{"formula": "amorphous InGaZnO4 of low density (4.75 g/cm³)", "case": "O atom (neighbours Ga at 1.86 Å (which has 4 O), Zn at 1.95 Å (4 O), In at 2.09 Å (3 O); 3.37 Å from the defect) at an O vacancy holding one H (charge 0; as H on metal; the missing O was bonded to 2 In and 1 Ga; nearest metals Ga at 1.6 Å, In at 2.3 Å, In at 3.2 Å, Ga at 3.3 Å and In at 3.6 Å)", "xc": "r²SCAN", "remark": "a learned potential made the glass; this form is never the stable one in HSE06", "net s spin on the atom (in its PAW sphere) [electrons]": 0.012, "net p spin on the atom (in its PAW sphere) [electrons]": 0.062}
{"formula": "a-In-Zn-O (cation ratio In:Zn = 1:5)", "case": "O atom (neighbours Zn at 1.96 Å (which has 3 O), Zn at 2.00 Å (3 O), Zn at 2.08 Å (4 O), In at 2.46 Å (6 O), In at 2.63 Å (6 O); 2.84 Å from the defect) with the most spin in its sphere at an O vacancy (charge +1; the missing O was bonded to 4 Zn; nearest metals Zn at 1.8 Å, Zn at 1.9 Å, Zn at 2.0 Å, Zn at 2.5 Å and Zn at 3.2 Å)", "xc": "r²SCAN", "remark": "a learned potential made the glass; this form is never the stable one in HSE06", "net s spin on the atom (in its PAW sphere) [electrons]": 0.007, "net p spin on the atom (in its PAW sphere) [electrons]": 0.091}